Calculated properties

According to r2SCAN+rVV10, arsenious oxide (As2O3) (P21, no. 4) (at 300 K) has a lattice contribution to the thermal conductivity of 1.4 W/(m·K), a κ_lat without phonon-isotope scattering of 1.4 W/(m·K), a lattice contribution to the thermal conductivity with 100 nm grains of 1.3 W/(m·K), a phonon thermal diffusivity of 0.72 mm²/s, a C_V of 1.98 MJ/(m³ K) and an anharmonic phonon linewidth as a percentage of phonon frequency (weighted by heat capacity) of 3.7.

At the DFT (r2SCAN) level, barium zinc oxide (BaZnO2) (P3121, no. 152) (at 300 K) shows a lattice contribution to the thermal conductivity of 2.8 W/(m·K), a κ_lat without phonon-isotope scattering of 2.9 W/(m·K), a lattice contribution to the thermal conductivity with 100 nm grains of 1.9 W/(m·K), a phonon thermal diffusivity of 1.3 mm²/s, a C_V of 2.14 MJ/(m³ K) and an anharmonic phonon linewidth as a percentage of phonon frequency (weighted by heat capacity) of 3.2.

At the DFT (r2SCAN) level, lithium trisilicate (Li2Si3O7) (Pbcm, no. 57) (at 600 K) shows a lattice contribution to the thermal conductivity of 2.7 W/(m·K), a κ_lat without phonon-isotope scattering of 2.8 W/(m·K), a lattice contribution to the thermal conductivity with 100 nm grains of 2.6 W/(m·K), a phonon thermal diffusivity of 0.92 mm²/s, a C_V of 2.96 MJ/(m³ K) and an anharmonic phonon linewidth as a percentage of phonon frequency (weighted by heat capacity) of 4.9.

According to r2SCAN+rVV10, AgCuInGaTe4 (I-4, no. 82) (at 300 K) has a lattice contribution to the thermal conductivity of 3.6 W/(m·K), a κ_lat without phonon-isotope scattering of 3.6 W/(m·K), a lattice contribution to the thermal conductivity with 100 nm grains of 1.7 W/(m·K), a phonon thermal diffusivity of 2.7 mm²/s, a C_V of 1.34 MJ/(m³ K) and an anharmonic phonon linewidth as a percentage of phonon frequency (weighted by heat capacity) of 2.0.